Computed values

Crystal & Functional & Remark & Result \\
\hline
film of Co (111) [Fm$\bar{3}$m] on PbTiO$_{3}$ (100) [P4mm] & r²SCAN+rVV10 with HSE06 band edges & this method failed a lab check: a barrier's change between two metals on one substrate & electron barrier 0.72 eV; hole barrier 2.14 eV \\
W (110) [Im$\bar{3}$m] with an YF$_{3}$ (010) [Pnma] overlayer & r²SCAN+rVV10 & an idealized interface; this method failed its lab check & inverse interface capacitance with frozen ions -0.1 m²/F; added equivalent oxide thickness with frozen ions 0.0 Å \\
copper monotelluride (001) (Pmmn)/copper zinc germanium sulfide (103) (I-42m) stack & r²SCAN+rVV10 & - & shortest distance across 2.63 Å; interface dipole -0.53 eV \\
AgCuS (100) [Cmcm]/LaNbO$_{4}$ (22$\bar{1}$) [C2/c] & r²SCAN+rVV10 with HSE06 band edges & - & valence offset (film less substrate) 2.51 eV; conduction offset (film less substrate) -1.62 eV \\